Formula & Case & Theory & Remark & Result \\
\hline
reaction Ru(EtCp)2* → Ru(cyclo[C(CHCH3)CHCHCHCH])(EtCp)* + H* on Al-terminated RuAl(100) precovered with 4.3 C2H5 per nm² & cell cross-section 1.61 nm^2 & harmonic transition-state theory on rev-vdW-DF2 & this method missed its lab check on clean surfaces' barriers; may be too fast, as any rise to the separated fragments isn't counted & log10 k_fwd (s⁻¹) at 200 °C -3.8; log10 k_fwd (s⁻¹) at 300 °C -1.0; log10 k_fwd (s⁻¹) at 400 °C 1.0; log10(sr) at 300 °C, with sr the reactive sticking coefficient without blocking by the layer -14.3 \\
Ti(N(CH3)2)4* -> Ti(N(CH3)2)3* + N(CH3)2* on Si-terminated C54-TiSi2(111) with 13.2×10¹⁴ H cm⁻² preadsorbed & cell cross-section 1.82 nm^2 & harmonic transition-state theory on RPBE//rev-vdW-DF2 & the surface itself rearranges; the layer rearranges into a lower form than its reference; the layer has a lower arrangement that the search missed; counts from the reactant's rearranged layer; the top may be too high, as its layer is in a higher form than the reactant's; the search may have missed a lower arrangement of the layer; may include a further rebuilding of the surface; may be too fast, as any rise to the separated fragments isn't counted; the reactant is unbound in this method, so this means little & log10 k_fwd (s⁻¹) at 200 °C -16.2; log10 k_fwd (s⁻¹) at 300 °C -11.6; log10 k_fwd (s⁻¹) at 400 °C -8.4 \\